* PbZnSSe in P4/mmm, No. 123: MACE-MPA-0 (machine-learned potential) atomic volume 23.8 Å^3/atom